Simulation summary

HSE06 run on 4H-SiC, O_i-Ga_Si, 4H polytype, charge 0, spin 1/2, on the quasi-cubic site of Si, about Cs symmetry, nucleus: Si with 4 C at 1.81 to 1.88 Å, 1.81 Å from the atom with the most spin, mean of 2 alike (remark: the isotropic part lacks core polarization) finished: isotropic hyperfine interaction with the ²⁹Si nucleus = 32.6 MHz, anisotropic part b of the silicon-29 hyperfine interaction (where A∥ = a + 2b) = 0.89 MHz